formula, space group, system, functional, remark, result
Cu3SbSe4, "I-42m, tetragonal", "Bi_Cu (site 2 of 2), 1/24 substitution", r²SCAN+D4+SOC, -, D(E) averaged from about 0.4 eV below to about 0.4 eV above EF 0.362 states/eV per atom
Ir2Rh3Co5, "P3m1, trigonal", -, HSE06, doubtful: the cell isn't fully relaxed, D(E) averaged from about 0.4 eV below to about 0.4 eV above EF 0.462 states/eV per atom; spin polarization near the Fermi level -6.45 %; maximum site-projected spin moment 2.392 μB
Hf3TiIr12, P4/mmm, -, r²SCAN+SOC, -, D(E) averaged from about 0.4 eV below to about 0.4 eV above EF 0.702 states/eV per atom
YNi3Zn2, "Cmmm, orthorhombic", "neutral Vac_Ni (12-fold site), supercell size: 36 atoms", r2SCAN, -, D(E) averaged from about 0.4 eV below to about 0.4 eV above EF 0.602 states/eV per atom
Zr4FeGa, P4/mcc, "neutral Ga interstitial, 24-atom cell", LDA, -, D(E) averaged from about 0.4 eV below to about 0.4 eV above EF 1.106 states/eV per atom
Fe6InGe, "P4/mmm, tetragonal", -, r2SCAN, -, D(E) averaged from about 0.4 eV below to about 0.4 eV above EF 0.532 states/eV per atom; spin polarization near the Fermi level -23.80 %; maximum site-projected spin moment 2.728 μB
Hf3AuN, Pm-3m, "neutral Au vacancy, 40-atom cell", LDA, -, D(E) averaged from about 0.4 eV below to about 0.4 eV above EF 0.597 states/eV per atom
AuIn2, "Fm-3m, cubic", -, PBEsol+U, doubtful, D(E) averaged from about 0.4 eV below to about 0.4 eV above EF 0.310 states/eV per atom
Al4NAs3, "C2, monoclinic", "neutral Vac_As (site 1 of 2), supercell size: 48 atoms", BEEF-vdW, -, D(E) averaged from about 0.4 eV below to about 0.4 eV above EF 0.083 states/eV per atom
La2Ir4RhGe3, "P-4m2, tetragonal", -, r2SCAN, -, D(E) averaged from about 0.4 eV below to about 0.4 eV above EF 0.541 states/eV per atom
SrAg3Se3, R-3, "Au substituting for Ag, 1 in 12", rev-vdW-DF2, -, D(E) averaged from about 0.4 eV below to about 0.4 eV above EF 0.642 states/eV per atom
hexagonal Co2P, -, "Au_Co (4-fold site), 1/18 substitution", optB88-vdW, -, D(E) averaged from about 0.4 eV below to about 0.4 eV above EF 0.893 states/eV per atom; spin polarization near the Fermi level -32.64 %; M_tot per cell 6.231 μB; maximum site-projected spin moment 0.864 μB
Ta2Nb2MoP5, P-6m2, "Bi substituting for Ta, 1 in 6", r2SCAN, -, D(E) averaged from about 0.4 eV below to about 0.4 eV above EF 0.346 states/eV per atom
YCu2Zn3, "P6/mmm, hexagonal", "Gd_Y, 1/6 substitution", HSE06, -, D(E) averaged from about 0.4 eV below to about 0.4 eV above EF 0.394 states/eV per atom; spin polarization near the Fermi level -1.11 %; M_tot per cell 7.409 μB; maximum site-projected spin moment 7.186 μB
Co2AlSi2, "P-3m1, trigonal", "Sc_Al, 1/9 substitution", PBEsol, -, D(E) averaged from about 0.4 eV below to about 0.4 eV above EF 0.350 states/eV per atom
Y2RhGa6, "P-3, trigonal", "neutral Vac_Y, supercell size: 27 atoms", PBEsol, -, D(E) averaged from about 0.4 eV below to about 0.4 eV above EF 0.498 states/eV per atom
hexagonal ZrO, -, -, r2SCAN, -, D(E) averaged from about 0.4 eV below to about 0.4 eV above EF 0.052 states/eV per atom
SrTi4O8, "R-3m, rhombohedral", -, PBEsol, -, D(E) averaged from about 0.4 eV below to about 0.4 eV above EF 0.561 states/eV per atom
YCu3Al2, "Cmmm, orthorhombic", "neutral Vac_Cu (8-fold site), supercell size: 36 atoms", PBEsol, -, D(E) averaged from about 0.4 eV below to about 0.4 eV above EF 0.419 states/eV per atom
Mg6Pd2Zn, "P-3m1, trigonal", -, mBEEF, -, D(E) averaged from about 0.4 eV below to about 0.4 eV above EF 0.291 states/eV per atom
NaCl-type InP, -, "As_P, 1/27 substitution", optB88-vdW, doubtful, D(E) averaged from about 0.4 eV below to about 0.4 eV above EF 0.433 states/eV per atom
TaMoN, P4/nmm, "Li substituting for Mo, 12.5% Li", rev-vdW-DF2, -, D(E) averaged from about 0.4 eV below to about 0.4 eV above EF 0.364 states/eV per atom
Mg2BiO4, "I4_1/amd, tetragonal", "neutral Vac_Bi, supercell size: 28 atoms", HSE06, "doubtful: the run may have ended in a false, metastable or unconverged electronic or spin state", D(E) averaged from about 0.4 eV below to about 0.4 eV above EF 0.264 states/eV per atom
Hf3Pt2NiAl3, "P-62m, hexagonal", -, BLYP, -, D(E) averaged from about 0.4 eV below to about 0.4 eV above EF 0.418 states/eV per atom
La2Y3ScTe6, "P-1, triclinic", "neutral La_i, supercell size: 36 atoms", HSE06, -, D(E) averaged from about 0.4 eV below to about 0.4 eV above EF 0.546 states/eV per atom
PtPdCu6, P4/mmm, "neutral Cu vacancy (next to 8 Cu, 2 Pd and 2 Pt), 32-atom cell", HSE06, -, D(E) averaged from about 0.4 eV below to about 0.4 eV above EF 0.244 states/eV per atom
L12 Fe3Ga, "Pm-3m, cubic", "W_Fe, 1/24 substitution", GAM, -, D(E) averaged from about 0.4 eV below to about 0.4 eV above EF 0.672 states/eV per atom; spin polarization near the Fermi level -38.41 %; M_tot per cell 56.18 μB; maximum site-projected spin moment 2.631 μB
ZrPd7As2, "I4/mmm, tetragonal", "Ta_Zr, 1/5 substitution", PBEsol, -, D(E) averaged from about 0.4 eV below to about 0.4 eV above EF 0.438 states/eV per atom
Ti4PdS8, C2/m, -, HISS, -, D(E) averaged from about 0.4 eV below to about 0.4 eV above EF 0.149 states/eV per atom
Ag6Au, "Fmmm, orthorhombic", -, r2SCAN, -, D(E) averaged from about 0.4 eV below to about 0.4 eV above EF 0.256 states/eV per atom
Nb2VCN2, "Pm, monoclinic", "B_C (site 1 of 2), 1/4 substitution", HSE06, -, D(E) averaged from about 0.4 eV below to about 0.4 eV above EF 0.415 states/eV per atom
NbWMoSe6, "Cm, monoclinic", -, HSE12s, -, D(E) averaged from about 0.4 eV below to about 0.4 eV above EF 0.283 states/eV per atom